Simulation summary

| crystal | symmetry | case | theory | remark | result |
|---|---|---|---|---|---|
| Cu1 In1 P2 Se6 | P-31c | - | PBE+D3(BJ) | - | volume 22.6 Å³/atom |
| (11-20)-oriented S2 Tl1 Y1 surface | R-3m | 4.0 Å film | DFT-PBEsol | - | electron affinity 2.98 eV |
| I2 Mg1 O6 | P3 | isolated sheet, 1 layer | PBE+D3(BJ) | doubtful | energy of formation -0.72 eV/atom |
| (100)-oriented Ge4 Si1 Sn1 surface | Imm2 | 6.1 Å film, hydrogen-capped | DFT-PBE | doubtful: it includes the strain energy of another functional's geometry | surface energy relative to the bulk and H2 molecules 0.320 J/m² |
| S3 Se1 W1 Zr1 | P3m1 | Re_W defect, 1 in 4 | DFT-r2SCAN | doubtful: the average over energy may be far from the value at the Fermi level itself, and can even change the other way | density of states within about 0.4 eV of the Fermi level 0.228 states/eV per atom |
| LuTaO4 | P2/c | (001) surface, 5.2 Å film | PBE+rVV10L | - | calculated band gap 3.23 eV |
| Al2 Mo1 | P4/mmm | Va_Mo^0 defect, under +0.75% of biaxial strain in the (001) plane, 48-atom cell | DFT-PBE | - | mean outward shift of the defect site's first shell of neighbours -0.044 Å; largest shift of a host atom 0.104 Å |
| (11-20)-oriented Al1 N2 Sc1 surface | R3m | 11.5 Å film | DFT-r2SCAN | - | ionization energy 4.22 eV |